Calculated properties

Co(0001) with 4.8 Br per nm² on its terrace, etch step *CoBr + *Br → CoBr2(g) (the Co is an adatom, and takes Br from the terrace), 0.84 nm² cell by r²SCAN+rVV10 (remark: not checked against measurements; the open-shell product is less sure) → reaction energy including product desorption 3.01 eV, E_des (from the most stable adsorbed form found) 3.18 eV
the reaction MoOCl3* → MoOCl2* + Cl* on Si-terminated Mo3Si(110) by RPBE//rev-vdW-DF2 (remark: this method puts whole depositions too far uphill) → ΔE of reaction with adsorbates at infinite separation -0.49 eV
elementary step CH2C(CH)CH2* + * → CH2CCH2* + CH* on tetragonal WSi2(112) with Si termination by RPBE//rev-vdW-DF2 (remark: not checked against measurements; the surface itself rearranges) → ΔE of reaction with adsorbates at infinite separation 0.06 eV
Si(100) 2×1 with both atoms of every dimer bearing one Cl, etch step (*Si)2(*SiCl)Si• + Br2(g) → (*Si)2(*SiCl)SiBr + Br(g) (the dangling bond taking Br from Br2), 1.18 nm² surface cell by r²SCAN+rVV10 (remark: not checked against measurements; without the halogen atom's spin-orbit coupling) → overall reaction energy, separated reactants to separated products -1.38 eV, ΔE_rxn (separated reactants → adsorbed products, before desorption) -1.73 eV
the reaction TiCl4* + SiCl3* → TiCl3* + SiCl4* on Si-terminated TiSi(210) (axes b < c < a) by optB88-vdW//rev-vdW-DF2 (remark: this method puts whole depositions too far uphill) → ΔE of reaction with adsorbates at infinite separation 1.57 eV
the reaction Ta(NH)F4* → Ta(HF)NF3* on N-terminated ε-TaN(10-11) by rev-vdW-DF2 (remark: this method puts whole depositions too far uphill) → ΔE of reaction with adsorbates at infinite separation 1.16 eV
reaction Pt(CH3)2(cod)* → Pt(CH2)(CH3)(cod)* + H* on Si-terminated PtSi(011) (axes b < a < c), cod: 1,5-cyclooctadiene by rev-vdW-DF2 (remark: this method puts whole depositions too far uphill) → ΔE of reaction with adsorbates at infinite separation -0.79 eV
dissociation step CHC(ad) → CH(ad) + C(ad) on RhSi(011) with silicon termination (MnP-type unit cell with b < a < c) by optB88-vdW//rev-vdW-DF2 (remark: not checked against measurements) → ΔE of reaction with adsorbates at infinite separation 1.58 eV
clean TiN(100) surface, reaction [CH3O]* + RuCp2 → C5H5* + [CH3O]Ru(C5H5)* (RuCp2 = bis(cyclopentadienyl)ruthenium) at a full inhibitor layer of trimethoxy(propyl)silane (bound by Si(nPr)(OMe)3 → SiC5H13O2* + CH3O*; 1.7 per nm²), less one molecule per cell,, 1.78 nm² supercell by rev-vdW-DF2//r²SCAN+rVV10 (remark: not checked against measurements) → final-state energy with products adsorbed, relative to reactants at infinite separation 0.85 eV, overall reaction energy, separated reactants to separated products 2.48 eV
RhF* → Rh* + F* on the Al,Rh-terminated (110) face of RhAl by optB88-vdW//rev-vdW-DF2 (remark: this method puts whole depositions too far uphill) → ΔE of reaction with adsorbates at infinite separation -0.63 eV
the reaction CH2NH* → CH2* + NH* on Al/Sc-terminated Al3Sc(111) by r²SCAN+rVV10//rev-vdW-DF2 (remark: not checked against measurements) → ΔE of reaction with adsorbates at infinite separation -1.21 eV
surface reaction C6H6(ads) → cyclo[CCHCHCHCHCH](ads) + H(ads) on Rh(211) by optB88-vdW//rev-vdW-DF2 (remark: not checked against measurements) → ΔE of reaction with adsorbates at infinite separation 0.37 eV
formation of CH4* and Al* from Al(CH3)* and H* on Mo(110) by rev-vdW-DF2 (remark: this method puts whole depositions too far uphill) → ΔE of reaction with adsorbates at infinite separation 0.69 eV
Ru(0001) clean surface, reaction MoOCl4 → MoOCl3* + Cl* (dissociative adsorption), 1.01 nm² surface cell by rev-vdW-DF2//r²SCAN+rVV10 (remark: not checked against measurements) → best-site reaction energy, separated reactants to product (best of the sites found) -5.06 eV
bare W(110) surface, reaction HfCp(NMe2)3 → C11H22HfN3* + H* (by C-H scission; HfCp(NMe2)3 = (cyclopentadienyl)tris(dimethylamido)hafnium) at a full inhibitor layer of thiophene (bound by thiophene → C4H4S*; 2.7 per nm²), less one molecule per cell,, 1.48 nm² supercell by optB88-vdW//r²SCAN+rVV10 (remark: not checked against measurements) → final-state energy with products adsorbed, relative to reactants at infinite separation -1.81 eV
the reaction CH2NH2* → CH2NH* + H* on Al-terminated RuAl(100) by rev-vdW-DF2 (remark: not checked against measurements) → ΔE of reaction with adsorbates at infinite separation 0.32 eV
the reaction MoF* → Mo* + F* on Mo/Si-terminated tetragonal MoSi2(110) by rev-vdW-DF2 (remark: this method puts whole depositions too far uphill) → ΔE of reaction with adsorbates at infinite separation 0.80 eV
amorphous SiO2 with 4.1 OH per nm², reaction O-H* + Hf(NMe2)4 → O-Hf(NMe2)3* + HNMe2 (Hf(NMe2)4 = tetrakis(dimethylamido)hafnium) at a full inhibitor layer of dichlorodimethylsilane (bound by SiMe2Cl2 + H* → SiC2H6Cl* + HCl; 2.8 per nm²), less one molecule per cell,, 1.45 nm² cell by HSE06-D3(BJ)//r²SCAN+rVV10 (remark: not checked against measurements; one patch of a glass that a learned potential made; the slab has a lower form) → final-state energy with products adsorbed, relative to reactants at infinite separation -1.79 eV, overall reaction energy, separated reactants to separated products -1.33 eV
the reaction NbCp(CO)2* → NbCp(CO)* + CO* on Si-terminated NbSi2(10-12) by optB88-vdW//rev-vdW-DF2 (remark: this method puts whole depositions too far uphill; the surface itself rearranges) → ΔE of reaction with adsorbates at infinite separation -0.52 eV
IrH(PF3)(ads) → Ir(PF3)(ads) + H(ads) on Si-terminated IrSi(011) (axes b < a < c) by rev-vdW-DF2 (remark: this method puts whole depositions too far uphill) → ΔE of reaction with adsorbates at infinite separation 0.36 eV
reaction Ti(CH3)2Cp2* + H* → Ti(CH3)Cp2* + CH4* on Si-terminated C54-TiSi2(111) by optB88-vdW//rev-vdW-DF2 (remark: this method puts whole depositions too far uphill) → ΔE of reaction with adsorbates at infinite separation -0.96 eV
amorphous SiOCN with 11 at.% H (Si40O40N18C10H14 model), reaction Si-C + HF → Si-F + H-C of one molecule with one Si-C bond, at one 1.98 Å bond picked for a low transition state, with the attacked Si bonded to 2 O, 1 N and 1 C, and the leaving C to 2 H and 2 Si at angles of 97°, 109° and 140° to the bond by rev-vdW-DF2 on r²SCAN+rVV10 geometries (remark: the same calculation in r2SCAN+rVV10 missed its lab check on reaction energies; the glass is a bond-switching model) → energy change on reaction, starting from the free gas and the gas-free glass (negative when favoured) -2.85 eV
monoclinic ZrO2(-111), hydroxylated (4.5 bridging OH per nm²), reaction O-H* + Hf(NMe2)4 → O-Hf(NMe2)3* + HNMe2 (Hf(NMe2)4 = tetrakis(dimethylamido)hafnium), 1.33 nm² supercell by HSE06-D3(BJ)//r²SCAN+rVV10 (remark: not checked against measurements; the gaseous product is hardly bound there) → final-state energy with products adsorbed, relative to reactants at infinite separation -3.46 eV
reaction C2H4* → 2 CH2* on Sc/Si-terminated ScSi(010) (axes c < a < b) by optB88-vdW//rev-vdW-DF2 (remark: not checked against measurements; the program warned about an electronic state) → ΔE of reaction with adsorbates at infinite separation 0.86 eV
Cu(111) with a terrace Cl density of 1.1 per nm², etch step *Cu + *Cl → CuCl(g) (the Cu is an adatom, and takes Cl from the terrace), 0.88 nm² surface cell by r²SCAN+rVV10 (remark: not checked against measurements) → reaction energy including product desorption 2.85 eV, reaction energy to the adsorbed products, before desorption -0.06 eV, product desorption energy 2.91 eV
reaction IrO(MeCp)* → Ir(MeCp)* + O* on Ir(211) by rev-vdW-DF2 (remark: this method puts whole depositions too far uphill) → ΔE of reaction with adsorbates at infinite separation -0.89 eV
elementary step Ir(CH3)(CO)3* → Ir(CO)3* + CH3* on IrAl(110) with mixed Al/Ir termination by RPBE//rev-vdW-DF2 (remark: this method puts whole depositions too far uphill) → ΔE of reaction with adsorbates at infinite separation -0.19 eV
Si(001)-(2×1):H with one Ga atom in the nearest like top-layer position not directly bonded to the reaction site, which is itself not part of the H coverage, reaction Cl* + H* → HCl(g) (recombinative desorption) at the two atoms of one dimer (Si-Cl and Si-H), no H on Ga, 2.36 nm² surface cell by RPBE//r²SCAN+rVV10 (remark: not checked against measurements) → ΔE_rxn (separated products) 2.46 eV, reaction energy to the adsorbed products, before desorption 2.51 eV, desorption energy of the gaseous product -0.05 eV
CH3CCH* → CH3CC* + H* on Al-precovered Al/Ni-terminated NiAl(110) (12.8 Al/nm²), surface cell area 0.94 nm² by rev-vdW-DF2 (remark: not checked against measurements) → ΔE of reaction with adsorbates at infinite separation 0.73 eV
non-crystalline HfO2 with 6.7 surface OH groups per square nanometer, reaction O-[C6H11]* + HfCp(NMe2)3 → O-Hf(C5H5)(NMe2)2* + [C6H11]NMe2 (HfCp(NMe2)3 = (cyclopentadienyl)tris(dimethylamido)hafnium) at a full inhibitor layer of 3-hexyne (bound by hexyne + H* → C6H11*; 2.5 per nm²), less one molecule per cell,, 1.19 nm² supercell by optB88-vdW//r²SCAN+rVV10 (remark: not checked against measurements; one patch of a glass that a learned potential made) → final-state energy with products adsorbed, relative to reactants at infinite separation -2.10 eV, overall reaction energy, separated reactants to separated products -1.25 eV
amorphous hydrogenated silicon carbonitride (a-SiCN:H) containing 39 at.% hydrogen (Si36N22C28H54 model), reaction Si-H + HF → Si-F + H2 of one molecule with one Si-H bond, cleavage of one 1.5 Å bond chosen for a low-lying transition state, between an attacked Si bonded to 1 H, 2 N and 1 C and a leaving H bonded to 1 Si by r²SCAN on r²SCAN+rVV10 geometries (remark: the same calculation in r2SCAN+rVV10 missed its lab check on reaction energies; the glass is a bond-switching model) → E_products − E_reactants (free molecule and empty glass as reactants, byproduct removed to the gas phase) -1.60 eV
AlCl dissociation step on Al-terminated Al3Ti(110) (AlCl(a) → Al(a) + Cl(a)) by rev-vdW-DF2 (remark: this method puts whole depositions too far uphill) → ΔE of reaction with adsorbates at infinite separation 0.28 eV